Simulation summary

compound & space group & method & result \\
\hline
Sc4In2AlN7 & R3m & DFT (PBEsol) & E$_{form}$ -1.26 eV/atom \\
Mg-Ru-In compound Mg$_2$RuIn & Imm2 & r2SCAN meta-GGA & λ$_{ep}$ 0.321; average distance an electron travels between collisions at 300 K 7.971 nm \\